Simulation summary

Within transition-state theory on r2SCAN+rVV10, a single Hf adatom at a densely packed step edge of W(110) (remark: this method missed its lab check on barriers; the slab's magnetism may be an artefact) is found to have a rate per path of hopping along the step's foot (25 °C) of 22 s⁻¹, a rate per path of hopping along the step's foot (100 °C) of 3400 s⁻¹, a rate per path of hopping along the step's foot (250 °C) of 1.1e+06 s⁻¹ and a rate per path of hopping along the step's foot (400 °C) of 2.7e+07 s⁻¹.
a single Zr adatom at a B step (with a triangular microfacet) of Rh(111) was studied in transition-state theory on r2SCAN+rVV10 with PBEsol's prefactor (remark: this method missed its lab check on barriers; the slab's magnetism may be an artefact), where its rate per path of hopping along the step's foot (25 °C) equals 4.9e+06 s⁻¹, its rate per path of hopping along the step's foot (100 °C) equals 6.2e+07 s⁻¹, its rate per path of hopping along the step's foot (250 °C) equals 1.1e+09 s⁻¹ and its rate per path of hopping along the step's foot (400 °C) equals 5.4e+09 s⁻¹.
Within transition-state theory on RPBE with PBEsol's prefactor, a single Al adatom at an A-type step on Al(111) with 50% Ti in the edge row, at every other site (remark: the same calculation in r2SCAN+rVV10 missed its lab check on barriers; the slab's magnetism may be an artefact; the added element's arrangement is assumed) is found to have a rate per path of hopping along the step's foot (25 °C) of 340 s⁻¹, a rate per path of hopping along the step's foot (100 °C) of 39000 s⁻¹, a rate per path of hopping along the step's foot (250 °C) of 8.8e+06 s⁻¹ and a rate per path of hopping along the step's foot (400 °C) of 1.8e+08 s⁻¹.
Within transition-state theory on PBEsol, a lone Pt adatom at a square-microfaceted A step on Hf(0001) (remark: the same calculation in r2SCAN+rVV10 missed its lab check on barriers) is found to have a rate per path of hopping along the step's foot (25 °C) of 5.1 s⁻¹, a rate per path of hopping along the step's foot (100 °C) of 1100 s⁻¹, a rate per path of hopping along the step's foot (250 °C) of 520000 s⁻¹ and a rate per path of hopping along the step's foot (400 °C) of 1.6e+07 s⁻¹.
Within transition-state theory on RPBE with r2SCAN+rVV10's prefactor, a single Al adatom at an A step (with a square microfacet) of Ir(111) (remark: the same calculation in r2SCAN+rVV10 missed its lab check on barriers) is found to have a rate per path of hopping along the step's foot (25 °C) of 0.34 s⁻¹, a rate per path of hopping along the step's foot (100 °C) of 170 s⁻¹, a rate per path of hopping along the step's foot (250 °C) of 190000 s⁻¹ and a rate per path of hopping along the step's foot (400 °C) of 9.8e+06 s⁻¹.
a lone Al adatom at a square-microfaceted A step on Au(111) was studied in transition-state theory on PBEsol with r2SCAN+rVV10's prefactor (remark: the same calculation in r2SCAN+rVV10 missed its lab check on barriers; the adatom is metastable, as it's lower once it enters or rearranges the surface), where its rate per path of hopping along the step's foot (25 °C) equals 5.8 s⁻¹, its rate per path of hopping along the step's foot (100 °C) equals 1600 s⁻¹, its rate per path of hopping along the step's foot (250 °C) equals 920000 s⁻¹ and its rate per path of hopping along the step's foot (400 °C) equals 3.2e+07 s⁻¹.
a lone Cu adatom at a square-microfaceted A step on Ag(111) was studied in transition-state theory on RPBE with r2SCAN+rVV10's prefactor (remark: the same calculation in r2SCAN+rVV10 missed its lab check on barriers), where its rate per path of hopping along the step's foot (25 °C) equals 1.2e+07 s⁻¹, its rate per path of hopping along the step's foot (100 °C) equals 1.5e+08 s⁻¹, its rate per path of hopping along the step's foot (250 °C) equals 2.8e+09 s⁻¹ and its rate per path of hopping along the step's foot (400 °C) equals 1.4e+10 s⁻¹.
Within transition-state theory on PBEsol, an individual Pt adatom at the Pd(111) B-step with triangular microfacets (remark: the same calculation in r2SCAN+rVV10 missed its lab check on barriers; the adatom is metastable, as it's lower once it enters or rearranges the surface; the program warned about an electronic state) is found to have a rate per path of hopping along the step's foot (25 °C) of 1.8 s⁻¹, a rate per path of hopping along the step's foot (100 °C) of 460 s⁻¹, a rate per path of hopping along the step's foot (250 °C) of 260000 s⁻¹ and a rate per path of hopping along the step's foot (400 °C) of 8.9e+06 s⁻¹.
an individual Ni adatom at the Co(0001) B-step with triangular microfacets was studied in transition-state theory on r2SCAN+rVV10 with RPBE's prefactor (remark: this method missed its lab check on barriers), where its rate per path of hopping along the step's foot (25 °C) equals 1.2e+07 s⁻¹, its rate per path of hopping along the step's foot (100 °C) equals 1.3e+08 s⁻¹, its rate per path of hopping along the step's foot (250 °C) equals 2e+09 s⁻¹ and its rate per path of hopping along the step's foot (400 °C) equals 9.4e+09 s⁻¹.
Within transition-state theory on PBEsol, a single Co adatom at a B step (with a triangular microfacet) of Zr(0001) (remark: the same calculation in r2SCAN+rVV10 missed its lab check on barriers; functionals disagree on its spin; only a scale, as the barrier is under 3 kT) is found to have a rate per path of hopping along the step's foot (25 °C) of 8.2e+11 s⁻¹, a rate per path of hopping along the step's foot (100 °C) of 1e+12 s⁻¹, a rate per path of hopping along the step's foot (250 °C) of 1.3e+12 s⁻¹ and a rate per path of hopping along the step's foot (400 °C) of 1.5e+12 s⁻¹.
a lone Sn adatom at a square-microfaceted A step on Ti(0001) was studied in transition-state theory on RPBE with PBEsol's prefactor (remark: the same calculation in r2SCAN+rVV10 missed its lab check on barriers), where its rate per path of hopping along the step's foot (25 °C) equals 7.9e+08 s⁻¹, its rate per path of hopping along the step's foot (100 °C) equals 3.7e+09 s⁻¹, its rate per path of hopping along the step's foot (250 °C) equals 2.1e+10 s⁻¹ and its rate per path of hopping along the step's foot (400 °C) equals 5.7e+10 s⁻¹.
a single Zn adatom at a densely packed step edge of Cu(100) was studied in transition-state theory on RPBE with r2SCAN+rVV10's prefactor (remark: the same calculation in r2SCAN+rVV10 missed its lab check on barriers), where its rate per path of hopping along the step's foot (25 °C) equals 5.5e+08 s⁻¹, its rate per path of hopping along the step's foot (100 °C) equals 3.2e+09 s⁻¹, its rate per path of hopping along the step's foot (250 °C) equals 2.4e+10 s⁻¹ and its rate per path of hopping along the step's foot (400 °C) equals 7.3e+10 s⁻¹.
a single Ru adatom at an A step (with a square microfacet) of Zn(0001) was studied in transition-state theory on r2SCAN+rVV10 (remark: this method missed its lab check on barriers; the adatom is metastable, as it's lower once it enters or rearranges the surface; the adatom is partly embedded, or the surface buckles under it; probably depends on the cell's size; the prefactor is assumed, and may be tenfold off), where its rate per path of hopping along the step's foot (25 °C) equals 1700 s⁻¹, its rate per path of hopping along the step's foot (100 °C) equals 180000 s⁻¹, its rate per path of hopping along the step's foot (250 °C) equals 3.8e+07 s⁻¹ and its rate per path of hopping along the step's foot (400 °C) equals 8.1e+08 s⁻¹.
Within transition-state theory on r2SCAN+rVV10 with PBEsol's prefactor, a single V adatom at a step along the close-packed direction of V(110) (remark: this method missed its lab check on barriers; the program warned about an electronic state; functionals disagree on its spin) is found to have a rate per path of hopping along the step's foot (25 °C) of 1.1e+09 s⁻¹, a rate per path of hopping along the step's foot (100 °C) of 5.4e+09 s⁻¹, a rate per path of hopping along the step's foot (250 °C) of 3.3e+10 s⁻¹ and a rate per path of hopping along the step's foot (400 °C) of 9.2e+10 s⁻¹.